PdAu, (100) film, film thickness ca. 9 Å, {0001} surface in the underlying hexagonal setting
functional: r²SCAN
DOS near EF (about ±0.2 eV): 0.728 states/eV per atom